First-principles data

Ti₂W₃C₂N₃ [P3m1, No. 156], neutral point defect V_{N} (site 3 of 3), 40 atoms per supercell, pure elements as reference by r2SCAN (remark: doubtful) -> formation energy 3.71 eV